First-principles data

Q: What does DFT-HSE06 give for a neutral calcium vacancy in Ca<sub>2</sub>AuGa (space group P4/mmm) (32-atom cell)?
A: The electronic density of states near the Fermi level (within about 0.4 eV) is 0.458 states/eV per atom.

Q: What does PET-OMat-S (machine-learned potential) give for a neutral molybdenum vacancy (15-fold site) in Mo<sub>10</sub>Si<sub>5</sub>P (space group C2) (32-atom cell, from the pure elements)?
A: The E<sub>f</sub> is 1.67 eV.

Q: What does DFT-r2SCAN give for Mg<sub>4</sub>Rh<sub>2</sub>SnGe (space group P-6m2)?
A: The atomic volume is 18.3 A^3/atom.

Task: estimate the DFT-PBEsol result for a substitutional lead impurity at the iron site (site 2 of 2) in 6H-BaFeO<sub>3</sub> (space group P6<sub>3</sub>/mmc) (1 in 6).
Answer: electronic density of states near the Fermi level (within about 0.4 eV) 0.290 states/eV per atom, degree of spin polarisation around E<sub>F</sub> -48.14 %, net spin magnetization integrated over the cell 15.98 Bohr magnetons and largest local magnetic moment (spin contribution) 3.400 Bohr magnetons

Q: What does DFT-r2SCAN give for LaY<sub>2</sub>In<sub>6</sub> (space group P6/mmm) (remark: doubtful)?
A: The electronic density of states near the Fermi level (within about 0.2 eV) is 0.404 states/eV per atom.

Task: estimate the DFT-r2SCAN result for a (010) thin film of ScTiGe<sub>4</sub> (about 9 Å thick (on the ordered crystal's own axes)).
Answer: WF 4.29 eV

Q: What does DFT-r2SCAN give for a substitutional iron impurity at the platinum site in Pt<sub>6</sub>Ga<sub>8</sub>Ge (space group R-3) (1 in 12)?
A: The substitution energy E<sub>sub</sub> is 1.73 eV.

Task: estimate the r2SCAN+D3(BJ) result for a neutral carbon interstitial in LaPt<sub>2</sub>ZnSi (space group P4/nmm) (30-atom cell, from the pure elements) (remark: doubtful: it includes the strain energy of another functional's geometry).
Answer: E<sub>f</sub> 1.30 eV